Task: estimate the r2SCAN shifted to the HSE06 gap result for NaCaBeF5 in C2/c.
Answer: refractive index at 589 nm (along a) 1.35, refractive index at 589 nm (along b) 1.36 and refractive index at 589 nm (perpendicular to the ab plane) 1.37